DFT results

| Crystal | Case | Theory | Remark | Initial-state oxygen 1s core-electron binding energy minus its mean value in the film without defects [eV] | Initial-state ΔBE(O 1s) vs. the same atom without the defect [eV] |
|---|---|---|---|---|---|
| amorphous multicomponent oxide with In, Ga and Zn cations in a mole ratio of 1:4:1 | O atom (bonded to 3 Ga; 2.59 Å from the defect) at an O vacancy holding one H (charge +1; as H on metal; the missing O was bonded to 2 Ga and 1 Zn; nearest metals Ga at 1.7 Å, Ga at 2.2 Å, Zn at 2.7 Å, Ga at 2.9 Å and Ga at 3.5 Å) | r²SCAN | not checked against measurements; a learned potential made the glass; without the cell's charged background, about 0.2 eV higher per unit of positive charge; with the core hole its sign may differ | 0.19 | 0.37 |